Calculated properties

PBE+D3(BJ) gives Bi substituting for Pb (site 1 of 3) in Pb3GeSi3C5 (P3m1) (1 in 9) (remark: doubtful: it includes the strain energy of another functional's geometry) an energy of substitution of 0.8 eV.
r2SCAN predicts that monoclinic WMoSi4 (P2) has a formation energy of -0.3 eV/atom.
PBEsol gives neutral antisite silicon on the carbon sublattice (next to 3 Si and 1 V) in hexagonal VSiC2 (P6_3mc) (32-atom cell, from the pure elements) an E_f of 2.4 eV.
WC predicts that the (001) surface of MnP (Pnma) (11.6 Å film) has a DOS near EF (about ±0.2 eV) of 0.645 states/eV per atom, a DOS spin polarization near EF of -26.35 % and a largest single-site spin moment (m_max) of 1.983 Bohr magnetons.
PBE predicts that orthorhombic Pb3Se2Te (Immm) has an average volume per atom of 32 Å³/atom.
PBE gives monoclinic FeNi3B4 (Pm) a DOS near EF (about ±0.4 eV) of 0.448 states/eV per atom.
r2SCAN predicts that a neutral antimony vacancy (site 1 of 3) in rhombohedral BiSb7 (R3m) (32-atom cell, Sb-rich) (remark: doubtful) has an E_f of 1.8 eV.
WC gives orthorhombic Hf2TiC3 (Immm) (remark: doubtful: it includes the strain energy of another functional's geometry) a formation energy of -1.0 eV/atom.
PBEsol gives a (3 1 1)-oriented cubic Rh surface (Fm-3m) (11.4 Å film) a DOS near EF (about ±0.2 eV) of 1.553 states/eV per atom.
PBEsol predicts that a (0001)-oriented hexagonal Na3P surface (P6_3/mmc) (4.4 Å film) has an E_vac − E_CBM of 2.1 eV.
PET-OMat-S (machine-learned potential) predicts that bcc W has a modulus of rigidity (Hill average) of 141.7 GPa, an E_Hill of 366.2 GPa, a c11 of 490.4 GPa, a c12 of 194.3 GPa and a c44 of 137.7 GPa. Experimentally, it has a shear modulus of 160.6 GPa (bcc), a Young's modulus of 400 GPa (bcc), a C11 of 523 GPa (cubic, single crystal, 298 K, adiabatic), a C12 of 204.53 GPa (bcc, single crystal, 300 K) and a C44 of 151.5 GPa (single crystal).
PBE gives a neutral oxygen vacancy (site 3 of 3) in orthorhombic MgZn2O3 (Cmc2_1) (24-atom cell) a mean outward relaxation of the nearest neighbours around the defect of -0.114 angstrom and a largest displacement magnitude among host-lattice atoms of 0.202 angstrom.
PBE predicts that rhombohedral Ba2LaTaO6 (R-3) has a unit-cell parameter a of 6.195 angstrom and a c of 14.92 angstrom.
PET-OMAD-S (machine-learned potential) predicts that orthorhombic PdSn (Pnma) has a formation energy of -0.6 eV/atom.
LDA gives a two-dimensional (2D) nanosheet of hexagonal MoSeTe (P6_3mc) (3 layers) a calculated Eg of 0.2 eV.
WC predicts that tetragonal HfSiTe (P4/nmm) has a DOS near EF (about ±0.2 eV) of 0.244 states/eV per atom.
PBE+D3(BJ) predicts that a neutral Se vacancy in NbSnS3Se (P3m1) (24-atom cell) has a mean outward relaxation of the nearest neighbours around the defect of 0.325 angstrom and a largest displacement magnitude among host-lattice atoms of 0.377 angstrom.
PBEsol gives Mg2CdZnO4 (Pmm2) a me* of 0.24 m_0.
rev-vdW-DF2 predicts that neutral antisite sulfur on the molybdenum sublattice in hexagonal ZrMoS4 (P-6m2) (24-atom cell, from the pure elements) has an E_f of 4.6 eV.
PBE0@PBE predicts that a neutral H interstitial in α-NaAlO2 (R-3m) (52-atom cell) has a calculated maximum gap around the Fermi energy of 3.967 eV, a calculated occupied-unoccupied gap of 3.967 eV, a total magnetization of the cell of 1 Bohr magnetons and a largest single-site spin moment (m_max) of 0.222 Bohr magnetons.
r2SCAN gives monoclinic Hg2InGa3Se8 (C2) a harmonic average of the effective mass of holes over crystal directions of 0.293 m_0 and a mixing energy relative to HgIn2Se4 and HgGa2Se4 in the I-4 structure of 4.150 meV atom⁻¹.
r2SCAN+D3(BJ)-ATM gives YSc2In2N5 (Imm2) a calculated maximum gap around the Fermi energy of 1.414 eV and a calculated occupied-unoccupied gap of 1.414 eV.
HSE06 predicts that a two-dimensional (2D) nanosheet of 4H-SnS2 (2 layers) has a calculated direct gap Eg,dir of 2.538 eV. As measured, bulk SnS2 (CdI2 type (C6), P-3m1) has a smallest direct gap of 2.88 eV (direct transition, optical absorption).
PBE gives a neutral antimony vacancy (next to 1 Al and 3 Ga) in trigonal GaAl2Sb3 (P3m1) (24-atom cell) (remark: doubtful) a total magnetization of the cell of 0.327 Bohr magnetons and a largest single-site spin moment (m_max) of 0.025 Bohr magnetons.